Calculations on diffusion of tungsten atoms through the body-centred cubic molybdenum lattice with DFT (PBEsol) (remark: the same calculation in r2SCAN missed its lab check) yield an activation energy including any defect formation of 4.47 eV.
Calculations on S diffusion along the coincidence interface of Cu(111) with bcc Ta(110) (commensurate 14:10 supercell, rotated 10.2°, with Ta strained 3.1%/-2.7%) with RPBE (remark: the same calculation in r2SCAN missed its lab check; an idealized interface) yield an activation energy including any defect formation (along [-101]) of 1.82 eV, an activation energy including any defect formation (along [1-21]) of 1.82 eV, an activation energy in the easiest direction minus the bulk's of 0.54 eV and an activation energy in the easiest direction minus the bulk's, plus the segregation energy of -1.27 eV.
Calculations on H_Rh in Rh(110) (site depth 5.2 Å) (side-of-vacancy site for H, vacancy formation energy included) with RPBE on rescaled rev-vdW-DF2 geometries (remark: the same calculation in rev-vdW-DF2 missed its lab check on pure metals) yield a substitution energy (H taken from gaseous ½ H2, Rh returned to solid Rh) of 1.53 eV.
With rev-vdW-DF2, we obtain for an adlayer of BH on Ir(100) (1.19 nm² cell) a work function (7.6 per nm²) of 6.00 eV, a mean Bader charge per adsorbate (7.6 per nm²) of 0.19 e, a work function (10.1 per nm²) of 6.12 eV, a mean Bader charge per adsorbate (10.1 per nm²) of 0.22 e, a work function (13.4 per nm²) of 6.24 eV and a mean Bader charge per adsorbate (13.4 per nm²) of 0.25 e.
With HSE06 hybrid DFT, we obtain for a Se_O center in zincite (zinc monoxide) (total magnetic moment 0 μB for q = +2 and 1 μB for q = +1) a transition level above valence band (+2/+1) of 0.29 eV and a transition level below conduction band (+2/+1) of 2.26 eV.
Calculations on the reaction IrCl(CO)3* + Al* → Ir(CO)3* + AlCl* on Al/Ir-terminated IrAl(110) precovered with 3.9 Al per nm² (1.02 nm² surface supercell) with RPBE//rev-vdW-DF2 (remark: only an estimate, as no saddle converged; the clean surface's cell may differ in width; the clean surface's value is doubtful; the top lies below the separated reactants or products) yield an energy of the transition state less that on the clean surface, both relative to the gas of -0.37 eV.
Calculations on a Ga atom (bonded to 4 O; to 5 O without the defect; 3.95 Å from the defect) at an O vacancy holding one H (charge +1; as H on metal; the missing O was bonded to 1 In and 2 Ga; nearest metals Ga at 1.7 Å, Ga at 1.8 Å, In at 2.6 Å, Ga at 3.3 Å and In at 3.7 Å) in amorphous In-Ga oxide (In:Ga = 1:5) with LAK on r2SCAN geometries (remark: such values missed their lab check; a learned potential made the glass) yield a quadrupole coupling C_Q of ⁷¹Ga of -18.4 MHz.
With r2SCAN-D4/SMD//B3LYP-D4, we obtain for the aqueous cleavage of the Ge-Si bond of GeH(SiH3)2-SiH3 (a cluster model of SiGe) by acid hydrolysis with H3O⁺ (3 further explicit waters, etchant at 1 mol/L, direct path with no adduct) (remark: this method missed its lab check) a Gibbs energy of the reactant complex relative to the separated reactants (25 °C) of 36.9 kJ/mol, a Gibbs energy of the transition state relative to the separated reactants (Ge-O forms, Ge-Si breaks and 2 H transfers, 25 °C) of 196.1 kJ/mol and a Gibbs energy of the product complex relative to the separated reactants (25 °C) of 54.1 kJ/mol.
With r2SCAN ΔSCF, we obtain for a Mg_Hf-C_O pair in monoclinic hafnium(IV) oxide (charge -2, on the O site with 3 Hf at 2.04 to 2.14 Å, atom: C with 1 O at 1.59 Å and 3 Hf at 2.15 to 2.33 Å, part of the defect) (remark: such values missed their lab check) a core-level C 1s binding-energy shift (relative to interstitial C at charge +4) of -10.14 eV, an initial-state part of the C 1s shift (relative to interstitial C at charge +4) of -8.82 eV and a final-state (screening) part of the C 1s shift (relative to interstitial C at charge +4) of -1.32 eV.
With r2SCAN+rVV10, we obtain for the band of the bend of OH bonded to In and Zn (the higher in wavenumber of 2 such; one mode per cell) at the reacting site before the step O-H* + O-SiH2(NHtBu)* → (O)2SiH2* + tBuNH2 (earlier: SiH2(NHtBu)2 binds at O-H and loses NHtBu as tBuNH2) on amorphous InGaZnO4 with 6.9 OH per nm² (1.2 nm² cell) (remark: not checked against measurements; one small patch, and a learned potential made the glass) an infrared intensity (per cell, field normal to the surface) of 0.9 km/mol.
Calculations on an Au_i center in zinc-blende gallium monophosphide (F-43m, cubic) (lowest-energy state along the hop path) with HSE06 hybrid DFT (remark: a rival form or path lies close; not checked against measurements) yield a lowest principal value of the elastic dipole (positive if it expands the crystal) (charge -1, Fermi level at the valence band top) of 10.0 eV, a middle principal value of the elastic dipole (positive if it expands the crystal) (charge -1, Fermi level at the valence band top) of 10.5 eV and a highest principal value of the elastic dipole (positive if it expands the crystal) (charge -1, Fermi level at the valence band top) of 17.4 eV.
With G0W0@ωB97X-D3(BJ)//ωB97X-D3(BJ), we obtain for gaseous VHEt3 (name: triethylhydridovanadium) (remark: not checked against measurements) a binding energy of occupied level 13 (counted from the highest, with levels of like energy grouped) of 14.6 eV, a binding energy of occupied level 14 (counted from the highest, with levels of like energy grouped) of 14.9 eV, a binding energy of occupied level 15 (counted from the highest, with levels of like energy grouped) of 15.4 eV, a binding energy of occupied level 16 (counted from the highest, with levels of like energy grouped) of 19.9 eV and a binding energy of occupied level 17 (counted from the highest, with levels of like energy grouped) of 23.8 eV.